Computed values

- K2LiSi4As5Te2 (Cmc21): at 0 K, LDA largest clamped Pockels coefficient r 7.40 pm/V, largest clamped n³r 225.0 pm/V, largest clamped n³r over the permittivity along the field 19.13 pm/V
- Ag₂LiSbS₄ (I4̄2m): at 0 K, r²SCAN largest clamped Pockels coefficient r 6.43 pm/V, largest clamped n³r 106.5 pm/V, clamped n³r over the permittivity along the field in the best direction 11.96 pm/V